Calculated properties

crystal	case	theory	remark	result
OH-terminated α-cristobalite SiO$_{2}$(101) bearing 4.9 single Si–OH groups per square nanometer	C atom (in C4H12NOSi; bonded to 3 H and C; one of 3 alike) of the adsorbed product of the step O-SiH2(NHtBu)* + OH → O-SiH(NHtBu)(OH)* + H (earlier: SiH2(NHtBu)2 binds at O-H and loses NHtBu as tBuNH2), surface coverage 0.61 nm⁻²	r²SCAN on r²SCAN+rVV10 geometries	the product may have lower forms	ground-state QTAIM charge of C -0.03 e; q$_{Bader}$(C) with the core hole (hole charge included) -1.08 e; adsorbate's uptake of Bader electrons in response to core ionisation (overstates the charge transfer) 0.07; range of initial-state C 1s core-level shifts among like atoms (max − min) 0.16 eV
Cu(100) (clean surface)	C atom (in C6H16NSi; bonded to H, N and 2 C; one of 2 alike) of reacted SiH3(NiPr2) (split into C6H16NSi (on Cu) and H (on Cu)), surface coverage 0.99 nm⁻²	r²SCAN on r²SCAN+rVV10 geometries	other products may be lower	ground-state QTAIM charge of C 0.39 e; range of initial-state C 1s core-level shifts among like atoms (max − min) 0.10 eV
amorphous HfO2 with 6.7 F per nm²	C atom (bonded to 3 H and C; one of 2 alike) of intact adsorbed ZnEt2, coverage 0.84 per nm²	r²SCAN on r²SCAN+rVV10 geometries	one small patch, and a learned potential made the glass; the surface is metastable, as it has a lower form; a bond of the surface opens	ground-state QTAIM charge of C 0.03 e; q$_{Bader}$(C) with the core hole (hole charge included) -1.05 e; adsorbate's uptake of Bader electrons in response to core ionisation (overstates the charge transfer) 0.13; range of initial-state C 1s core-level shifts among like atoms (max − min) 0.28 eV
silicon (100) surface (2×1) whose dimers each carry one hydrogen atom and one OH group, with all the groups on the same side of the row	C atom (in C4H12NSi; bonded to 2 H, N and C; one of 2 alike) of the adsorbed product of the step O-H* + SiH2(NEt2)2 → O-SiH2(NEt2)* + HNEt2, surface coverage 0.85 nm⁻²	r²SCAN on r²SCAN+rVV10 geometries	the surface is metastable, as it has a lower form; the product may have lower forms	ground-state QTAIM charge of C 0.37 e; q$_{Bader}$(C) with the core hole (hole charge included) -0.75 e; adsorbate's uptake of Bader electrons in response to core ionisation (overstates the charge transfer) 0.09; range of initial-state C 1s core-level shifts among like atoms (max − min) 0.11 eV
a-Al$_{2}$O$_{3}$ (7.2 OH/nm²)	C atom (bonded to 2 H, C and S) of intact adsorbed HexSH, surface coverage 0.45 nm⁻²	r²SCAN on r²SCAN+rVV10 geometries	one small patch, and a learned potential made the glass; the surface is metastable, as it has a lower form	ground-state QTAIM charge of C -0.05 e; q$_{Bader}$(C) with the core hole (hole charge included) -1.08 e; adsorbate's uptake of Bader electrons in response to core ionisation (overstates the charge transfer) 0.10
β-Si3N4(0001) with 6.0 F and 6.0 NH per nm²	C atom (in C11H13Hf; bonded to 3 H and Hf) of reacted HfCp2Me2 (split into C11H13FHf (with F from the slab, with no bond to the surface) and CH3 (on Si)), coverage 0.67 per nm²	r²SCAN on r²SCAN+rVV10 geometries	other products may be lower	ground-state QTAIM charge of C -0.41 e; q$_{Bader}$(C) with the core hole (hole charge included) -1.24 e; adsorbate's uptake of Bader electrons in response to core ionisation (overstates the charge transfer) 0.08